Calculated properties

Compound	Case	Functional	Remark	Result
an O vacancy with added 2 H near the interface of amorphous HfO2 on amorphous SiO2	0.3 Å into the amorphous HfO2 from interface 1	HSE06	one site in one model; the passivant doesn't stay bonded at the defect	M_tot (spin) for charge state +3 1 Bohr magnetons; largest local magnetic moment by Hirshfeld analysis, on Hf, charge state +3 0.42 Bohr magnetons
free-standing puckered SnS ML with O at one S site	-	HSE06	such sites, shapes and spins missed their lab check	total magnetic moment (spin only) in charge state -2 0.0 Bohr magnetons; dNN(O–Sn), q = -2 2.07 Å; Bader (QTAIM) charge of the O atom, q = -2 -1.35 e
a C vacancy near the interface of SiO2 on 4H-SiC(11-20)	5.3 Å into the 4H-SiC from interface 2, at a site bonded to 4 Si	HSE06	one site in one model	M_tot (spin) for charge state +2 0.00 Bohr magnetons; shortest Si-Si distance across the vacancy in charge state +2 3.25 Å
substitutional defect H_Se in an unsupported InSe sheet one monolayer thick	-	HSE06	such sites, shapes and spins missed their lab check	total magnetic moment (spin only) in charge state -1 0.0 Bohr magnetons; dNN(H–In), q = -1 1.77 Å; Bader (QTAIM) charge of the H atom, q = -1 -0.41 e
interface-adjacent As vacancy in the Al2O3/In0.5Ga0.5As(001) heterostructure with a cation-terminated In0.5Ga0.5As surface	interface 2: lower cation-terminated In0.5Ga0.5As(001) against Al2O3, depth in In0.5Ga0.5As: 7.9 Å, nearest neighbors of site: 2 Ga + 2 In	HSE06	one site in one model	M_tot (spin) for charge state +3 0.00 Bohr magnetons; shortest In-In distance across the vacancy in charge state +3 5.06 Å
nitrided-SiO2/Si(001)	Si dangling bond (backed by three Si, a model of the Pb1 centre) near the interface, distance from interface 2 into the Si: 0.6 Å	HSE06	one site in one model	M_tot (spin) for charge state -1 0.00 Bohr magnetons; nearest-neighbor distance of the Si atom, to Si, charge state -1 2.344 Å; q_IAO(Si), charge state -1 -0.37 e
an O vacancy with added 2 F near the interface of amorphous HfO2 on amorphous InGaZn4O7	1.8 Å into the amorphous InGaZn4O7 from interface 1	HSE06	one site in one model	M_tot (spin) for charge state 0 0.00 Bohr magnetons
O-vacancy center (2 adjacent O exchanged for 2 N) near the interface in model 2 of the all-amorphous SiO2-on-InGaZnO4 heterostructure	a-InGaZnO4 side of interface 1, d = 2.3 Å	HSE06	one site in one model; its depth differs with its charge	M_tot (spin) for charge state +4 0.00 Bohr magnetons
W on Se's site in free-standing monolayer WSe2 (2H) under 2% biaxial compression	-	HSE06	the same atoms are lower as another defect; such sites, shapes and spins missed their lab check	total magnetic moment (spin only) in charge state +1 1 Bohr magnetons; total magnetic moment (spin only) in charge state 0 2 Bohr magnetons; total magnetic moment (spin only) in charge state -1 3 Bohr magnetons
B_Se defect in a free-standing 2H-MoSe2 monolayer	-	HSE06	such sites, shapes and spins missed their lab check	total magnetic moment (spin only) in charge state +1 0.0 Bohr magnetons; dNN(B–Mo), q = +1 2.02 Å; Bader (QTAIM) charge of the B atom, q = +1 -0.35 e; total magnetic moment (spin only) in charge state 0 1 Bohr magnetons; dNN(B–Mo), q = 0 2.07 Å; Bader (QTAIM) charge of the B atom, q = 0 -0.34 e
Se on S's site in free-standing monolayer 2H-MoS2	-	HSE06	such sites, shapes and spins missed their lab check	total magnetic moment (spin only) in charge state 0 0.0 Bohr magnetons; dNN(Se–Mo), q = 0 2.51 Å; Bader (QTAIM) charge of the Se atom, q = 0 -0.45 e
a vacancy of Se in free-standing monolayer MoSSe (Janus 2H)	-	HSE06	such sites, shapes and spins missed their lab check	total magnetic moment (spin only) in charge state +1 1 Bohr magnetons; total magnetic moment (spin only) in charge state 0 0.0 Bohr magnetons; total magnetic moment (spin only) in charge state -1 1 Bohr magnetons
an O vacancy with added N near the interface of orthorhombic Hf0.5Zr0.5O2(100) on amorphous SiO2	0.7 Å into the orthorhombic Hf0.5Zr0.5O2 from interface 1	HSE06	one site in one model	M_tot (spin) for charge state +3 0.00 Bohr magnetons; minimum bond length at the N atom (N–O bond), charge state +3 1.418 Å; q_IAO(N), charge state +3 -0.15 e
oxygen vacancy with incorporated nitrogen near the interface between amorphous Al2O3 and the amorphous InGaZn4O7 beneath it	a-Al2O3 side of interface 1, d = 0.2 Å	HSE06	one site in one model	M_tot (spin) for charge state -1 0.00 Bohr magnetons; minimum bond length at the N atom (N–Ga bond), charge state -1 1.859 Å; q_IAO(N), charge state -1 -1.32 e
an adatom of Ga on free-standing monolayer GaS	-	HSE06	such sites, shapes and spins missed their lab check	total magnetic moment (spin only) in charge state +1 0.0 Bohr magnetons; total magnetic moment (spin only) in charge state 0 1 Bohr magnetons; total magnetic moment (spin only) in charge state -1 0.0 Bohr magnetons
an adatom of Al on free-standing monolayer 1T-PtSe2	-	HSE06	the same atoms are lower as another defect; such sites, shapes and spins missed their lab check	total magnetic moment (spin only) in charge state +2 1 Bohr magnetons; dNN(Al–Se), q = +2 2.53 Å; vertical distance of Al above the outermost atomic plane, charge +2 1.40 Å; Bader (QTAIM) charge of the Al atom, q = +2 1.50 e; total magnetic moment (spin only) in charge state +1 0.0 Bohr magnetons; dNN(Al–Se), q = +1 2.80 Å
N on O's site with added H near the interface of amorphous Al2O3 on amorphous InGaZnO4	2.5 Å into the amorphous InGaZnO4 from interface 1	HSE06	one site in one model; the passivant doesn't stay bonded at the defect; its depth differs with its charge	M_tot (spin) for charge state +2 0.00 Bohr magnetons
substitutional defect Mn_Hf in an unsupported 1T-HfS2 sheet one monolayer thick	-	HSE06	such sites, shapes and spins missed their lab check	total magnetic moment (spin only) in charge state 0 3 Bohr magnetons; dNN(Mn–S), q = 0 2.41 Å; Bader (QTAIM) charge of the Mn atom, q = 0 1.38 e; total magnetic moment (spin only) in charge state -1 4 Bohr magnetons; dNN(Mn–S), q = -1 2.42 Å; Bader (QTAIM) charge of the Mn atom, q = -1 1.37 e
O DB (two Al backbonds) + H near the a-Al2O3/ML-WSe2 interface	a-Al2O3 side of interface 1, d = 1.5 Å	HSE06+D3(BJ)	one site in one model	M_tot (spin) for charge state 0 0.00 Bohr magnetons
H-adatom–Mo-vacancy complex in a free-standing 2H-MoTe2 monolayer	-	HSE06	the same atoms are lower as another defect; the spin is unsure; may be a broken-symmetry spin state; such sites, shapes and spins missed their lab check	total magnetic moment (spin only) in charge state -1 0.0 Bohr magnetons
substitutional defect Pt_S in an unsupported 1T-PtS2 sheet one monolayer thick	-	HSE06	such sites, shapes and spins missed their lab check	total magnetic moment (spin only) in charge state +1 1 Bohr magnetons; total magnetic moment (spin only) in charge state 0 0.0 Bohr magnetons; total magnetic moment (spin only) in charge state -1 1 Bohr magnetons
interstitial H near the interface of Si4O5N2 on Si(001)	0.5 Å into the amorphous Si4O5N2 from interface 1, bonded to 1 Si at charge +1, bonded to 1 Si at charge -1	HSE06	one site in one model	M_tot (spin) for charge state -1 0.00 Bohr magnetons; minimum bond length at the H atom (H–Si bond), charge state -1 1.471 Å; q_IAO(H), charge state -1 -0.10 e
W on In's site with added H near the interface of amorphous HfO2 on amorphous In3GaZn2O8	3.0 Å into the amorphous In3GaZn2O8 from interface 1	HSE06	one site in one model; the passivant doesn't stay bonded at the defect	M_tot (spin) for charge state +3 1 Bohr magnetons; largest local magnetic moment by Hirshfeld analysis, on W, charge state +3 0.74 Bohr magnetons
an O vacancy with added 2 F near the interface of amorphous HfO2 on amorphous InGa3Zn2O8	0.7 Å into the amorphous InGa3Zn2O8 from interface 1	HSE06	one site in one model	M_tot (spin) for charge state 0 0.00 Bohr magnetons